Ba2HfSe4 (space group I4/mmm), biaxially strained by +1% in the (001) plane by mBEEF -> mean atomic volume 32 Å³/atom